Crystal, Symmetry, System, Method, Result
monoclinic SrCu2Sn2, C2/m, -1% [001] uniaxial strain, r2SCAN, longest Sr bond length in the first coordination shell 3.895 angstrom; avg. transverse strain ε_T 0.309 %
monoclinic Sr6Bi3IBr2, C2/m, +3% (001) biaxial strain, HSE06, longest Sr bond length in the first coordination shell 3.599 angstrom; ε_zz (z normal to the (001) plane) -3.054 %
orthorhombic SrO2, Immm, -, HSE06, longest Sr bond length in the first coordination shell 2.576 angstrom
triclinic Sr4ZrPb3O12, P-1, -0.8% (010) biaxial strain, r2SCAN, longest Sr bond length in the first coordination shell 2.938 angstrom; ε_zz (z normal to the (010) plane) 0.687 %
orthorhombic SrO3, Aea2, at 15 GPa, r2SCAN, longest Sr bond length in the first coordination shell 3.288 angstrom; relative volume change -15.25 %
orthorhombic SrHfO3, Cmcm, -, r2SCAN, longest Sr bond length in the first coordination shell 2.836 angstrom